Calculated properties

dipotassium sulfide (Fm3̄m) was studied in HSE06, where its calculated minimum vertical gap between the valence and conduction bands equals 3.57 eV.
CaRbSb (P4/nmm) was studied in HSE06, where its calculated minimum vertical gap between the valence and conduction bands equals 2.30 eV.
Li₂CsCl₃ (I4/mmm) was studied in HSE06, where its calculated minimum vertical gap between the valence and conduction bands equals 7.06 eV.
Within HSE06, TlCuZrS3 (Cmcm) is found to have a calculated minimum vertical gap between the valence and conduction bands of 1.57 eV.